DFT results

Compound & Space group & Method & Result \\
\hline
Sc$_{3}$TiC$_{2}$Se$_{2}$ & P3m1 & r²SCAN & occupied Se 4p band center relative to the Fermi level -4.06 eV \\
In$_{5}$Te$_{6}$ & C2/m & r²SCAN+rVV10 & occupied Te 5p band center relative to the Fermi level -2.98 eV \\
ThCr2Si2-type LaCo$_{2}$P$_{2}$ & I4/mmm & r²SCAN & occupied P 3p band center relative to the Fermi level -4.46 eV \\
Th6AsSe2S3 & C2/m & r²SCAN & occupied As 4p band center relative to the Fermi level -3.36 eV; Se 4p PDOS per atom integrated over occupied states 4.3; occupied Se 4p band center relative to the Fermi level -4.99 eV; S 3p PDOS per atom integrated over occupied states 4.2; occupied S 3p band center relative to the Fermi level -5.44 eV \\